DFT (PBEsol) gives CdZn2O3 (space group P3m1) (remark: doubtful) a lattice thermal conductivity along the c axis at 300 K of 3.926 W/(m K).